DFT results

Al₅As₃Sb₂ (No. 44)
functional: DFT (PBE)
mean electron effective mass: 0.35 electron masses

KCuSeO6 (P312), at 12 GPa
functional: PBEsol+D3(BJ)
mean electron effective mass: 2.57 electron masses